DFT results

With HSE06 hybrid DFT, we obtain for a random alloy of GdTi0.125Al0.875O3 (space group Pnma) a computed band gap of 2.6 eV. Calculations on the (100) surface of KMnO4 (space group Pnma) (ending in KO over O) with r2SCAN meta-GGA yield a surface energy of 0.2 J m⁻².